Calculated properties

According to RPBE ΔSCF on r2SCAN+rVV10 geometries, a C atom (bonded to 3 H and Si; one of 3 alike) of intact adsorbed trimethyl(pyrrolidino)silane on Ru(0001), with a quarter layer of O in hcp hollows (2×2) (coverage 0.99 per nm²) (remark: not checked against measurements; the hole is probably overscreened in this small cell; a charge-transfer final state, so the main line may lie higher) has a core-level C 1s binding-energy shift (relative to C bonded to 3 H and Si in gaseous SiMe3(NC4H8), after adding the adsorbate-free surface's work function) of 0.20 eV.
According to r2SCAN+rVV10//rev-vdW-DF2, Al–F bond cleavage (Al(N(CH3)2)3F* → Al(N(CH3)2)3* + F*) on the Al/Ru termination of RuAl(110) (remark: the same calculation in rev-vdW-DF2 missed its lab check; a much lower path may exist; the slab's lower magnetic state isn't used) has an Ea from the adsorbed reactant of 1.23 eV.
At the r2SCAN+rVV10 level, the band of the antisymmetric Hf-O stretch of O bonded to four Hf (one mode per cell) at the reacting site before the step (O)2HfCl2* + H2O → (O)2HfCl(OH)* + HCl (earlier: HfCl4 binds at O-H and loses Cl as HCl, then the grafted group loses Cl as HCl to another O-H) on hydroxylated m-HfO2(-111) with 2.3 terminal and 2.3 bridging OH groups per nm² (1.3 nm² cell) (remark: not checked against measurements; less sure, as it couples to atoms that were held) shows an infrared intensity I⊥ (per cell, field perpendicular to the surface plane) of 15 km/mol.
According to LAK on r2SCAN geometries, a Zn atom (bonded to 4 O; 3.74 Å from the defect) at interstitial H (charge +1; as a hydroxyl; nearest metals Zn at 2.3 Å, Zn at 2.5 Å, Zn at 2.5 Å, Zn at 2.5 Å and In at 2.6 Å) in amorphous indium zinc oxide with an atomic In:Zn ratio of 1:3 (remark: such values missed their lab check; a learned potential made the glass) has a ⁶⁷Zn quadrupolar coupling constant C_Q of 13.8 MHz.
At the r2SCAN ΔSCF on r2SCAN+rVV10 geometries level, a C atom (in C2H5O; bonded to 3 H and C) of the adsorbed product of the step OH* + EtOH → OEt* + H2O on hydroxylated anatase TiO2(001) slab with 4.7 terminally bound OH per nm² of surface (coverage 0.78 per nm²) (remark: not checked against measurements; the real surface's full reconstruction is left out; the product may have lower forms) shows a C 1s CLS vs. C bonded to 3 H and C in gas-phase ethanol of -0.67 eV, an initial-state part of the C 1s shift (relative to C bonded to 3 H and C in gaseous EtOH) of 0.67 eV and a final-state (screening) part of the C 1s shift (relative to C bonded to 3 H and C in gaseous EtOH) of -1.34 eV.
According to r2SCAN-D4//ωB97X-D3(BJ), the reactant complex of the gas-phase ligand exchange SiH(N(CH3)2)3 + Zn(C2H5)2 → Si(CH2CH3)(N(CH3)2)3 + ZnH(C2H5) (singlet) (remark: not checked against measurements) has an enthalpy change from the free reactants at 298 K of -33.5 kJ/mol.
At the HSE06 ΔSCF on r2SCAN+rVV10 geometries level, an N atom (in C10H24N3O3W; bonded to 2 C and W) of the adsorbed product of the step O-W(NtBu)2(NMe2)* + O3 → O-W(NtBu)2(NMeCH2-OOOH)* (earlier: W(NtBu)2(NMe2)2 binds at O-H and loses NMe2 as HNMe2) on low-cristobalite SiO2 (101) facet terminated by single silanols at 4.9/nm² (coverage 0.61 per nm²) (remark: not checked against measurements; the product may have lower forms) shows a N 1s binding energy shift with respect to N bonded to 2 C and W in gas-phase BTBMW of 0.89 eV.
According to DFT (PBEsol), rutile TiO2 with 2 La for Ti and 1 O vacancy in 16 formula units (lowest arrangement found, stress-free, space group P1, the ideal rutile cell's axes a ≤ b, single domain at 0 K and fixed strain) (remark: the same calculation in r2SCAN+rVV10 missed its lab check; the rutile cell is partly reconstructed; the rutile cell can't hold a distortion that may lower it; a very soft mode makes the permittivity uncertain along one axis; the cell is polar, so this may be a frozen ferroelectric's response; undoped rutile TiO2 comes out much too soft) has an isotropic average of the static dielectric tensor of 112, a static εr (E ∥ a) of 69.8, a static permittivity εb of 80.8 and a static dielectric tensor component εcc of 186.
According to ωB97M-V/C-PCM//B3LYP-D4, the aqueous cleavage of the Ge-Ge bond of Ge(GeH3)(OH)F-GeH3 (a cluster model of germanium) by F⁻ (3 further explicit waters, etchant at 1 mol/L, an alternative to the lowest path found, associative path) (remark: this method missed its lab check; rough, as a constrained structure stands in for a saddle; ωB97M-V's barriers for Ge and SiGe are far above those from measured etch rates) has a maximum Gibbs energy rise from the reactants or any minimum to a later transition state at 25 °C of 111.7 kJ/mol.
According to LAK on r2SCAN geometries, an In atom (bonded to 5 O; 2.69 Å from the defect) at an O vacancy holding two H (charge +2; as one H on metal and a hydroxyl; the missing O was bonded to 2 In and 1 Ga; nearest metals Ga at 1.7 Å, In at 2.3 Å, In at 2.9 Å, In at 3.3 Å and Zn at 3.4 Å) in amorphous In-Ga-Zn oxide (In:Ga:Zn = 3:1:1) (remark: such values missed their lab check, which had only other elements; a learned potential made the glass; includes a lasting rearrangement of the glass) has an indium-115 quadrupolar coupling C_Q of -110 MHz.
According to binary-encounter-Bethe (BEB) theory on G0W0 levels//ωB97X-D3(BJ), gaseous Mg(OiPr)2 (name: diisopropoxomagnesium) (remark: not checked against measurements) has a Maxwellian-averaged ionization rate coefficient at an electron temperature of 2 eV of 5.7e-16 m³/s, a Maxwellian-averaged ionization rate coefficient at an electron temperature of 3 eV of 4.7e-15 m³/s, a Maxwellian-averaged ionization rate coefficient at an electron temperature of 5 eV of 3.1e-14 m³/s and a Maxwellian-averaged ionization rate coefficient at an electron temperature of 10 eV of 1.7e-13 m³/s.
At the ωB97X-D3(BJ) level, gaseous WH(CH3)5 shows a permanent dipole moment of 1.57 D.
At the harmonic transition-state theory on rev-vdW-DF2 level, the reaction CH2CHCO* → CHCHCO* + H* on Ni(111) (remark: this method missed its lab check on barriers) shows a log₁₀ of the forward rate constant kf (s⁻¹) at 200 °C of 9.5, a log₁₀ of the forward rate constant kf (s⁻¹) at 300 °C of 10.2, a log₁₀ of the forward rate constant kf (s⁻¹) at 400 °C of 10.6 and a log₁₀(k_−1/s⁻¹), reverse step, per site with θ = 1 for each reacting adsorbate, T = 300 °C of 7.9.
According to r2SCAN meta-GGA, F occupying the oxygen site in amorphous 3:2:1 In-Ga-Zn oxide (at an O site originally bonded to Ga at 1.89 Å, Zn at 1.94 Å, In at 2.18 Å, In at 2.49 Å) (remark: a learned potential made the glass; not checked against measurements; one site in one model) has a Fermi level, counted upwards from the conduction band minimum, at which the ion takes two electrons and parts into a neutral O vacancy and a distant ion (charge +1) of 1.00 eV.
At the r2SCAN meta-GGA level, a near-interface O vacancy in a-SiO2/β-Ga2O3(-201) (3.1 Å into the amorphous SiO2 from interface 2, at a site bonded to 2 Si) (remark: one site in one model; includes a wider rearrangement of the stack; its rebonding leaves an atom further out short of a bond; not converged with the cell's size; the same calculation in HSE06 missed its lab check) shows a (+2/0) defect level above EV of β-Ga2O3 of 2.23 eV.
At the PBEsol on rescaled r2SCAN geometries level, a free-standing (100) slab, 1.24 nm thick, of triniobium aluminide (Nb3Al) (space group No. 223) (9 atomic layers, both faces Al/Nb-terminated) (remark: not checked against measurements) shows an energy per atom relative to the bulk crystal at 0 K (excess atoms referenced to Al metal) of 0.365 eV/atom and a nominal-area surface energy γ (0 K, excess atoms at the chemical potential of bulk Al metal) of 2.08 J/m².
According to HISS, tin replacing zinc in zinc-blende ZnSe (net spin 1 μB at charge +1 and 0 μB at charge 0) (remark: such values missed their lab check) has an emission FWHM at 0 K for electron capture in charge state +1 of 0.24 eV and an emission bandwidth at 0 K for hole capture by a center of charge 0 of 0.22 eV.
At the r2SCAN meta-GGA level, an ordered alloy with Al on 1 of 16 Ge sites in Ge (space group Fd-3m) (neutral Ge15Al cell of symmetry F-43m, in tension along [111], other stresses relaxed) shows a true tensile stress σ at ε = 15% of 14.1 GPa, a true tensile stress σ at ε = 17.5% of 14.8 GPa, a true tensile stress σ at ε = 18.6% of 15.0 GPa, a true tensile stress σ at ε = 20% of 14.8 GPa and a true tensile stress σ at ε = 22.5% of 14.0 GPa.
At the PBE0-D3(BJ)//ωB97X-D3(BJ) level, the gas-phase ion-pair formation e⁻ + AsCl2(OiPr) → AsCl2⁻ + OiPr⁺ (rearranged) + e⁻ (remark: not checked against measurements; a ground state's spin is unsure) shows a thermochemical threshold Eth(0 K) of 7.09 eV.
At the HSE06 hybrid DFT level, silicon replacing boron in hexagonal boron nitride (at the measured lattice, charge 0, spin 1/2, about C3v symmetry, nucleus: B with 3 N at 1.43 to 1.46 Å, 2.63 Å from the atom with the most spin, mean of 6 alike) (remark: in a test radical the isotropic part was over 25% off the all-electron value) shows an a_iso(¹¹B) of -1.58 MHz and a dipolar hyperfine coupling T of ¹¹B (A∥ = a_iso + 2T) of -0.71 MHz.
According to LAK on r2SCAN geometries, an O atom (bonded to 1 In and 2 Ga; 3.25 Å from the defect) at an O vacancy (charge 0; the missing O was bonded to 1 In and 2 Ga; nearest metals In at 1.7 Å, Ga at 1.8 Å, Ga at 2.8 Å, Ga at 3.1 Å and In at 3.3 Å) in amorphous indium gallium oxide with an atomic In:Ga ratio of 1:2 (remark: such values missed their lab check; a learned potential made the glass; includes a lasting rearrangement of the glass) has a C_Q(¹⁷O) of 5.35 MHz.
According to DD-PBE0 on HSE06 geometries, the complex formed by chlorine replacing oxygen and gallium replacing zirconium in monoclinic zirconia (charge +1, spin 1/2, on the O site with 3 Zr at a mean 2.09 Å, about C1 symmetry, nucleus: Cl with 1 Ga at 2.34 Å and 2 Zr at 2.50 to 2.62 Å, part of the defect, 2.87 Å from the atom with the most spin) (remark: this charge is never the stable one) has a ³⁵Cl nuclear quadrupole coupling constant e²qQ/h of -17.3 MHz and a Voronoi spin population of the atom of 0.016 electrons.
At the HSE06 on r2SCAN geometries level, an O atom (neighbours In at 2.08 Å (which has 5 O), In at 2.20 Å (6 O), In at 2.29 Å (5 O), In at 2.45 Å (6 O); 2.32 Å from the defect) at an O vacancy (charge +2; the missing O was bonded to 4 In; nearest metals In at 2.5 Å, In at 2.5 Å, In at 2.5 Å, In at 2.7 Å and In at 3.5 Å) in non-crystalline In2O3 (remark: such values missed their lab check; a learned potential made the glass) shows a C_Q(¹⁷O) of 4.19 MHz and an asymmetry parameter η of the electric field gradient tensor of 0.27.
At the HSE06-D3(BJ)//r2SCAN+rVV10 with a ωB97M-V cluster correction level, the etch step (*Si)2SiBr2 → the surface without it + SiBr2(g) (SiBr2 leaving; once the site has reacted with 1 HBr) on Si(100)-(2×1), with one H on each dimer atom (1.18 nm² cell) (remark: r2SCAN+rVV10 missed its lab check on desorption) shows a rxn energy (to sep. products) of 3.57 eV.
According to optB88-vdW//rev-vdW-DF2, Ir(MeCp)(cod) adsorbed on Ir(111) precovered with 5.0 O per nm² (1.61 nm² cell, cod: 1,5-cyclooctadiene) (remark: the same calculation in rev-vdW-DF2 missed its lab check on clean surfaces) has a surface binding energy of the adsorbate, Eb (negative if bound) of -1.65 eV and a shift in adsorption energy vs. the clean surface (positive if weaker) of -0.28 eV.
According to DFT (PBEsol), non-crystalline Mo60Si15O25 (melt-quenched) (remark: a learned potential made the glass) has a density (ρ) of 8.10 g/cc.
According to G0W0@ωB97X-D3(BJ)//ωB97X-D3(BJ), gaseous W(CO)5(CNMe) (name: pentacarbonyl(methyl isocyanide)tungsten) (remark: not checked against measurements) has a binding energy of occupied level 1 counted down from the HOMO, degenerate levels counted once of 7.5 eV, a binding energy of occupied level 2 counted down from the HOMO, degenerate levels counted once of 7.7 eV, a binding energy of occupied level 3 counted down from the HOMO, degenerate levels counted once of 13.0 eV, a binding energy of occupied level 4 counted down from the HOMO, degenerate levels counted once of 13.1 eV, a binding energy of occupied level 5 counted down from the HOMO, degenerate levels counted once of 13.6 eV and a binding energy of occupied level 6 counted down from the HOMO, degenerate levels counted once of 14.9 eV.
According to PBEsol on HSE06 geometries, As on Ge's site next to As on Ge's site in rutile GeO2 (space group P42/mnm) (charge +1, spin 1/2, about C2v symmetry, nucleus: O with 1 As at 1.88 Å and 2 Ge at 1.88 to 1.93 Å, 1.88 Å from the atom with the most spin, mean of 2 alike) (remark: this charge is never the stable one) has a ¹⁷O Fermi contact term of -73.0 MHz, an anisotropic part b of the ¹⁷O hyperfine interaction (A∥ = a_iso + 2b) of -11.2 MHz, a ¹⁷O nuclear quadrupole coupling e²Qq/h of 8.27 MHz and a Voronoi spin population of the atom of 0.071 electrons.
According to r2SCAN+rVV10, a freestanding ZrO2 membrane with (010) faces and 6 cation layers, derived from the polar oIII polymorph (Pca2_1) (polar axis c, 2×1 cell, bare, doped with 2 Y for Zr and 1 O vacancy per 54 Å² cell, dopants in the outermost cation layer) (remark: not checked against measurements) has a mean Δ bond vector, doped vs undoped, in cation layer 1 from the dopant-side face of 0.67 angstrom, a mean Δ bond vector, doped vs undoped, in cation layer 2 from the dopant-side face of 0.29 angstrom, a mean Δ bond vector, doped vs undoped, in cation layer 3 from the dopant-side face of 0.11 angstrom, a mean Δ bond vector, doped vs undoped, in cation layer 4 from the dopant-side face of 0.03 angstrom, a mean Δ bond vector, doped vs undoped, in cation layer 5 from the dopant-side face of 0.01 angstrom and a mean Δ bond vector, doped vs undoped, in cation layer 6 from the dopant-side face of 0.01 angstrom.
According to r2SCAN + Kubo-Greenwood on PBEsol geometries, randomly placed Pd atoms on Co sites in CoSi2 (space group Fm-3m) (12.1 per 100 lattice sites, or 36% of the Co sites, atoms at rest, averaged over directions) (remark: the extrapolation to zero broadening is over 20% unsure) has a residual (zero-temperature) resistivity of 13.4 μΩ cm and a specific residual resistivity of the defects ρ0/c of 1.1 μΩ cm per % of sites.
At the HISS level, a V_O–H complex near the a-Al2O3/bixbyite In2O3(001) interface (0.0 Å into the amorphous Al2O3 from interface 2) (remark: one site in one model; shallow levels aren't counted; the passivant doesn't stay bonded at the defect; includes a wider rearrangement of the stack; its depth differs with its charge) shows a charge state of lowest formation energy with EF at the VBM of In2O3 in the bixbyite structure of 3 e and a charge state of lowest formation energy with EF at the CBM of In2O3 in the bixbyite structure of 1 e.
According to r2SCAN meta-GGA, a Ga atom (bonded to 4 O; 2.68 Å from the defect) at interstitial H (charge -1; as H on metal; nearest metals Ga at 1.5 Å, Ga at 2.7 Å, Ga at 2.9 Å, In at 3.2 Å and Ga at 3.3 Å) in amorphous indium gallium oxide with an atomic In:Ga ratio of 1:5 (remark: not checked against measurements; a learned potential made the glass; usually not the lowest form at this charge; includes a lasting rearrangement of the glass; without the cell's charged background, about 0.2 eV higher per unit of positive charge; with the core hole its sign may differ) has an initial-state Ga 1s core-level binding energy shift relative to the Ga average in the defect-free film of 0.27 eV and an initial-state Ga 1s core-level binding energy shift relative to the same atom in the defect-free structure of -0.43 eV.